Simulation summary

[rev-vdW-DF2] reaction Pt(acac)* + H* → Pt* + Hacac* on Pt(111), Hacac: acetylacetone (enol), acac: acetylacetonate (remark: the saddle is only one stage's, and another may be higher; DFT didn't follow the whole path): Pt-O distance in the transition state (breaking bond) = 2.10 Å, O-H distance in the transition state (forming bond) = 1.44 Å, magnitude of the transition state's imaginary frequency (rigid slab) = 752 cm-1, net Bader charge on the adsorbate in the transition state = 0.28 e, zero-point correction to the forward barrier = -0.04 eV